Computed values

Au1 In3 Zr4 (P4/mmm), V_In (q = 0) (site 1 of 2), supercell size: 32 atoms; DFT-PBEsol; DOS within ~0.4 eV of EF 0.742 states/eV per atom
calcium pyroselenite (CaSe2O5) (C2/c), (001) face, thickness t = 13.4 Å; rev-vdW-DF2; electron affinity (EA) 3.06 eV
Ni3 Si4 Ti2 (P-3m1), (11-20) face, thickness t = 5.7 Å; DFT-HSE06; theoretical energy band gap 0.00 eV
La2Pd4AuAl3 (P-4m2), neutral Au-on-Al antisite (5-fold site), 40-atom cell; DFT-r2SCAN; DOS within ~0.4 eV of EF 0.558 states/eV per atom